We ran GGA-PBEsol on low quartz (SiO2) and found that its energy relative to the P41212 structure is 1.49 meV/atom.